First-principles data

[EV93] AlSiTe in R-3m: average electronic part of the relative permittivity = 8.311, mean long-wavelength refractive index = 2.883
[hybrid DFT (HSE06)] Mg2SbAsTe4Br2 in Cm: mass density = 4.807 g/cm3, average nearest-neighbor distance = 2.737 Å, lattice constant a = 14.34 Å, b = 4.057 Å, unit-cell edge length c = 10.88 Å, conventional unit-cell parameter β = 91.82 degrees
[DFT (r2SCAN)] triclinic Pb3SSe2 in P-1, Pb_i^× center, 24-atom cell: greatest distance moved by any host atom = 2.213 Å
[SOGGA] tetragonal TiSiC2 in P-4m2: elastic stiffness c13 = 142.5 GPa, elastic stiffness c33 = 301.5 GPa, elastic stiffness c44 = 41.86 GPa, Hill-averaged Poisson ratio = 0.374
[DFT-PBEsol] Ca3PtAl3Sn2, (10-10) film, about 12 Å thick (on the ordered crystal's own axes): work function φ = 3.32 eV
[r2SCAN+rVV10] ScNbCo2Sb2 in Pmn21, (010) surface, 8.4 Å film: E_vac − E_VBM = 4.41 eV
[MACE-MPA-0 (machine-learned potential)] cubic RhAsS(110) surface in P213, 12.2 Å film: E_surf = 1.36 J/m^2
[DD-PBE0] akermanite Ca2MgSi2O7, Au_Mg center, 1 in 4: calculated E_gap (HOMO-LUMO) = 3.862 eV, net spin magnetisation per cell = 1 Bohr magnetons, largest local magnetic moment (spin contribution) = 0.452 Bohr magnetons
[DFT-PBEsol] tetragonal Cs2GeI4 in I4/mmm, V_Ge^× center, 35-atom cell (remark: doubtful): net spin magnetisation per cell = 0.316 Bohr magnetons, largest local magnetic moment (spin contribution) = 0.017 Bohr magnetons
[r2SCAN+D3(BJ)-ATM] monoclinic CdPSe2S in C2/m, two-dimensional crystal, 2 layers: energy of cleavage = 0.23 J/m^2
[SevenNet-l3i5 (machine-learned potential)] cubic ZrNbMn2 in Fm-3m (remark: without LO-TO splitting): highest phonon wavenumber at q = 0 (without LO–TO splitting) = 191 cm^-1
[DFT-PBEsol] tetragonal SrRuGe3(100) surface in I4mm, 8.9 Å film: density of states within about 0.2 eV of the Fermi energy = 0.661 states/eV per atom